[r²SCAN] Li3Ba3Sn2As [P-6m2], no spin: modulus of rigidity (G) = 19 GPa, elastic modulus = 46 GPa
[r²SCAN] chalcopyrite copper indium telluride: modulus of rigidity (G) = 22 GPa, elastic modulus = 57 GPa; vs expt.: Young's modulus = 64 GPa (chalcopyrite, ultrasound)